First-principles data

Formula & System & Theory & Remark & Thermochemical onset at 0 K [eV] \\
\hline
gas-phase dissociative ionization e⁻ + V(OMe)4 → V(OMe)3⁺ + OCH3 + 2 e⁻ & - & ωB97M-V//ωB97X-D3(BJ) & not checked against measurements & 10.10 \\
dissociative electron ionisation of an isolated Al(NH₂)₂ molecule into Al(NH₂)⁺, neutral NH₂ and 2 outgoing electrons & - & r2SCAN-D4//ωB97X-D3(BJ) & not checked against measurements & 10.98 \\
electron-induced breakup of a free Zn(SH) molecule into atomic zinc, the SH⁺ cation and 2 outgoing electrons & - & CCSD(T)//ωB97X-D3(BJ) & not checked against measurements & 11.56 \\
the gas-phase dissociative ionization e⁻ + P(OMe)3 → P(OMe)2⁺ + OCH3 + 2 e⁻ & - & B2GP-PLYP-D3(BJ)//ωB97X-D3(BJ) & not checked against measurements & 10.30 \\
gas-phase dissociative ionization e⁻ + Hf(NMe2)2(OiPr) → Hf(NMe2)(OiPr) + NMe2⁺ + 2 e⁻ & - & PBE0-D3(BJ)//ωB97X-D3(BJ) & not checked against measurements; a ground state's spin is unsure; the ion is taken intact, though it has a lower isomer & 12.44 \\
gas-phase DEA reaction SOBr₂ + e⁻ → SBr₂⁻ + O & - & B2GP-PLYP-D3(BJ)//ωB97X-D3(BJ) & not checked against measurements & 1.92 \\
gas-phase dissociative ionization e⁻ + GeMe3(NEt2) → GeMe3 + NEt2⁺ (rearranged) + 2 e⁻ & - & PBE0-D3(BJ)//ωB97X-D3(BJ) & not checked against measurements & 8.19 \\
reaction BCl₂Br(g) + e⁻ → BCl₂⁺(g) + Br(g) + 2e⁻ & - & CCSD(T)//ωB97X-D3(BJ) & not checked against measurements & 11.58 \\
reaction GeH₃F(g) + e⁻ → GeH₃⁺(g) + F⁻(g) + e⁻ & - & PBE0-D3(BJ)//ωB97X-D3(BJ) & not checked against measurements & 9.98 \\
gas-phase dissociative ionization e⁻ + guan → CH3CHNC(N(CH3)2)NCH(CH3)2⁺ + CH3 + 2 e⁻ & parent molecule: the neutral radical of the N,N'-diisopropyl-2-dimethylamidoguanidinato ligand & PBE0-D3(BJ)//ωB97X-D3(BJ) & not checked against measurements & 8.10 \\
gas-phase dissociative electron attachment e⁻ + ReO(NMe2) → Re(NMe2) + O⁻ & - & B2GP-PLYP-D3(BJ)//ωB97X-D3(BJ) & not checked against measurements & 5.75 \\
gas-phase dissociative ionization e⁻ + SnMe2(NH2)2 → SnMe(NH2)2 + CH3⁺ + 2 e⁻ & - & B2GP-PLYP-D3(BJ)//ωB97X-D3(BJ) & not checked against measurements & 12.55 \\